{"formula": "InAl6N7", "sg": "R3m", "case": "+1% uniaxial strain along [0001], other dimensions held", "xc": "r²SCAN", "mean NN distance [Å]": 1.909, "d_min(Al–first shell) [Å]": 1.868, "distance from Al to its farthest first-shell neighbor [Å]": 1.924}
{"formula": "ordered GaSb0.75P0.25", "sg": "P-43m, no. 215", "case": "uniaxially strained by -4.5% along [111], zero transverse strain", "xc": "r²SCAN", "mean NN distance [Å]": 2.459, "d_min(Sb–first shell) [Å]": 2.567, "distance from Sb to its farthest first-shell neighbor [Å]": 2.609}
{"formula": "IrSi5Ti2", "sg": "C222, no. 21", "case": "in the Ti2IrAl5 lattice", "xc": "r²SCAN", "mean NN distance [Å]": 2.667, "⟨d⟩ from the Si site to its 12 NNs [Å]": 2.790}
{"formula": "Ca3S2SrTe2", "sg": "Cmmm, no. 65", "case": "(001) biaxial strain, ε_∥ = +1.5%, ε_⊥ = 0", "xc": "r²SCAN", "mean NN distance [Å]": 3.076, "d_min(Sr–first shell) [Å]": 3.134, "distance from Sr to its farthest first-shell neighbor [Å]": 3.218}
{"formula": "wurtzite BeSe", "sg": "P63mc", "case": "+3% biaxial strain in the (11-20) plane, other dimensions held", "xc": "r²SCAN", "mean NN distance [Å]": 2.266, "d_min(Se–first shell) [Å]": 2.266, "distance from Se to its farthest first-shell neighbor [Å]": 2.311}
{"formula": "CdMn2O4Zn", "sg": "I-42m, no. 121", "case": "in the Mg2CdZnO4 lattice", "xc": "GGA-PBEsol", "mean NN distance [Å]": 1.989, "⟨d⟩ from the Mn site to its 4 NNs [Å]": 1.999}
{"formula": "S", "sg": "P3221, no. 154", "case": "[1-100]–[11-20] shear strain: +1.2%", "xc": "HSE06+D3", "mean NN distance [Å]": 2.041, "d_min(S–first shell) [Å]": 2.039, "distance from S to its farthest first-shell neighbor [Å]": 2.044}
{"formula": "ordered Ga0.2Al0.8P", "sg": "R3m, no. 160", "case": "in the GaAl4As5 lattice", "xc": "r²SCAN", "mean NN distance [Å]": 2.457, "⟨d⟩ from the P site to its 4 NNs [Å]": 2.458}